{"formula": "bare Mo(110)", "case": "loss peak (mostly the C-H stretch of CH3 bonded to Mo and Si; the higher in wavenumber of 2 such) in the infrared difference spectrum (after less before, reacting groups only, field normal to the surface, 20 cm-1 line width) of the step F* + SiMe3* → SiMe3F (earlier: SiMe3F dissociates at its bond to F), 1.1 nm² cell", "xc": "r2SCAN+rVV10", "remark": "not checked against measurements; the product may have lower forms", "IR band strength lost per cell, taken as that of one line with the same peak amplitude [km/mol]": 6.2}
{"formula": "α-cristobalite SiO2(101) surface with 4.9 single silanol groups per nm²", "case": "loss peak (mostly the antisymmetric Si-O stretch of O bonded to two Si) in the infrared difference spectrum (after less before, reacting groups only, field normal to the surface, 20 cm-1 line width) of the step O-SiMe3* + AlMe3 → O-AlMe2* + SiMe4 (earlier: SiMe3(NMe2) binds at O-H and loses NMe2 as HNMe2), 1.6 nm² per periodic cell", "xc": "r2SCAN+rVV10", "remark": "not checked against measurements; the product may have lower forms", "IR band strength lost per cell, taken as that of one line with the same peak amplitude [km/mol]": 200}
{"formula": "Si(110) surface with all other sites capped by H", "case": "loss peak (mostly the umbrella of CH3 bonded to Ge) in the infrared difference spectrum (after less before, reacting groups only, field normal to the surface, 20 cm-1 line width) of the step CH3* + H* → CH4(g) (at two bonded surface atoms (Ge-CH3 and Ge-H)), 1.3 nm² per periodic cell", "xc": "r2SCAN+rVV10", "remark": "not checked against measurements; the product may have lower forms", "IR band strength lost per cell, taken as that of one line with the same peak amplitude [km/mol]": 1.4}
{"formula": "amorphous InGaZnO4 with 6.9 OH/nm²", "case": "loss peak (mostly the symmetric C-H stretch of CH3 bonded to C) in the infrared difference spectrum (after less before, reacting groups only, field normal to the surface, 20 cm-1 line width) of the step O-H* + O-ZnEt* → (O)2Zn* + C2H6 (earlier: ZnEt2 binds at O-H and loses Et as C2H6), 1.2 nm² per periodic cell", "xc": "r2SCAN+rVV10", "remark": "not checked against measurements; one small patch, and a learned potential made the glass; the product may have lower forms", "IR band strength lost per cell, taken as that of one line with the same peak amplitude [km/mol]": 4.4}
{"formula": "hydroxylated (001) surface of monoclinic HfO2 with 7.6 bridging OH groups per nm²", "case": "loss peak (mostly the O-H stretch of OH bonded to two Hf) in the infrared difference spectrum (after less before, reacting groups only, field normal to the surface, 20 cm-1 line width) of the step O-H* + MoO2Cl2 → O-MoO2Cl* + HCl, 1.1 nm² per periodic cell", "xc": "r2SCAN+rVV10", "remark": "not checked against measurements; the product may have lower forms", "IR band strength lost per cell, taken as that of one line with the same peak amplitude [km/mol]": 26}
{"formula": "otherwise hydrogen-covered germanium(001)-2×1 with a top layer of silicon", "case": "loss peak (mostly the Si-H stretch of SiH2 bonded to two Ge; the lower in wavenumber of 2 such) in the infrared difference spectrum (after less before, reacting groups only, field normal to the surface, 20 cm-1 line width) of the step Cl* + H* → HCl(g) (with both atoms from the first of two neighbouring top atoms that aren't dimerised (SiH-Cl and SiH-H); each site atom also has an outer H), 2.6 nm² per periodic cell", "xc": "r2SCAN+rVV10", "remark": "not checked against measurements; the product may have lower forms", "IR band strength lost per cell, taken as that of one line with the same peak amplitude [km/mol]": 1.1}
{"formula": "Ru(0001) with no preadsorbed species", "case": "loss peak (mostly the C-O stretch of CO bonded to W; the higher in wavenumber of 2 such) in the infrared difference spectrum (after less before, reacting groups only, field normal to the surface, 20 cm-1 line width) of the step W(CO)5* → W(CO)4* + CO* (earlier: W(CO)6 dissociates at its bond to CO), 1.0 nm² per periodic cell", "xc": "r2SCAN+rVV10", "remark": "not checked against measurements; the product may have lower forms", "IR band strength lost per cell, taken as that of one line with the same peak amplitude [km/mol]": 290}
{"formula": "Ir(111) with no preadsorbed species", "case": "loss peak (mostly the Si-H stretch of SiH bonded to Cl and two Ir) in the infrared difference spectrum (after less before, reacting groups only, field normal to the surface, 20 cm-1 line width) of the step SiH2Cl* → SiH2* + Cl* (earlier: SiH2Cl2 dissociates at its bond to Cl), 1.0 nm² per periodic cell", "xc": "r2SCAN+rVV10", "remark": "not checked against measurements; one H had left the Si atom beforehand, which the equation doesn't show; the product may have lower forms", "IR band strength lost per cell, taken as that of one line with the same peak amplitude [km/mol]": 8.3}
{"formula": "β-Si3N4(10-10) with 4.5 NH2/nm² and 4.5 NH/nm²", "case": "loss peak (mostly the symmetric N-H stretch of hydrogen-bonded NH2 bonded to Si) in the infrared difference spectrum (after less before, reacting groups only, field normal to the surface, 20 cm-1 line width) of the step N-H* + HfCl4 → N-HfCl3* + HCl, 1.3 nm² per periodic cell", "xc": "r2SCAN+rVV10", "remark": "not checked against measurements; the product may have lower forms", "IR band strength lost per cell, taken as that of one line with the same peak amplitude [km/mol]": 14}